{"formula": "Al7 Cs1 N6 O2", "sg": "I-4m2, No. 119", "xc": "r2SCAN+rVV10", "density [g/cm³]": 3.92, "energy above competing phases [meV/atom]": 114, "cohesive energy [eV/atom]": 5.70}
{"formula": "Ir2 Mn1(010)", "sg": "Cmcm, No. 63", "xc": "r²SCAN", "work function [eV]": 4.96}
{"formula": "SrLa2Y4NiBi5S2", "sg": "R3m", "xc": "r2SCAN+rVV10", "formation energy [eV/atom]": -1.40}
{"formula": "Be4As2O", "sg": "R-3", "xc": "r2SCAN+rVV10", "volume [Å³/atom]": 14.8}
{"formula": "Ga3 Ge3 H1 Na4 O13", "sg": "P63, No. 173", "xc": "r²SCAN", "density [g/cm³]": 3.45, "energy above competing phases [meV/atom]": 60, "cohesive energy [eV/atom]": 4.53}
{"formula": "Mn2WSi", "sg": "Fm-3m", "case": "compare: mixture", "xc": "RPBE", "band gap in RPBE [eV]": 0.00}
{"formula": "SiCH2", "sg": "P3m1, No. 156", "xc": "r²SCAN", "formation energy [eV/atom]": -0.18}
{"formula": "Al8 Ir1 Ni8 Si2", "sg": "R-3m, No. 166", "xc": "r²SCAN", "density [g/cm³]": 6.68, "energy above competing phases [meV/atom]": 25, "cohesive energy [eV/atom]": 4.99, "states at Fermi level [per eV per atom]": 0.27}